compound; space group; functional; result
Nb4SiBi2; I4/mcm; r2SCAN; total DOS at the Fermi energy calculated with SOC 0.63 per eV per atom
PtSi; R-3m; r2SCAN; "total DOS at the Fermi energy calculated with SOC 0.28 per eV per atom; spin-orbit-corrected cohesive energy E_coh 5.51 eV per atom"
LaScZrIr2; I-4m2; r2SCAN; "total DOS at the Fermi energy calculated with SOC 0.66 per eV per atom; spin-orbit-corrected cohesive energy E_coh 6.10 eV per atom"
L12 HfAl3; -; r2SCAN; "total DOS at the Fermi energy calculated with SOC 0.41 per eV per atom; spin-orbit-corrected cohesive energy E_coh 4.61 eV per atom"